Task: estimate the DFT-LDA result for a (010)-oriented surface of Zn3Se2Te [Cc, #9] (6.1 Å thick film).
Answer: EA 3.83 eV

Task: estimate the GGA-PBEsol result for a (100)-oriented surface of GeSc2Te4 [I-4m2, #119] (11.6 Å thick film).
Answer: EA 4.37 eV

Task: estimate the HSE result for the (101) surface of Tl2PtCl4Br2 [I4/mmm] (17.1 Å film).
Answer: EA 4.77 eV

Task: estimate the r2SCAN+D4 result for a (110)-oriented surface of SrAuP [P2_13, #198] (9.3 Å thick film).
Answer: EA 1.84 eV

Task: estimate the HSE result for a (100)-oriented surface of Li2ZrO3 [Cmmm, #65] (4.2 Å thick film).
Answer: EA 1.13 eV

Q: What does r²SCAN give for a (100)-oriented surface of Pb4S2SeTe [C2/m, #12] (14.0 Å thick film)?
A: The EA is 4.07 eV.

Q: What does HSE give for a (11-20)-oriented surface of NaLiBe2P2 [P-3m1, #164] (3.6 Å thick film)?
A: The EA is 1.99 eV.

Task: estimate the HSE result for a (11-20)-oriented surface of KZnP [P6_3/mmc, #194] (10.1 Å thick film).
Answer: EA 2.35 eV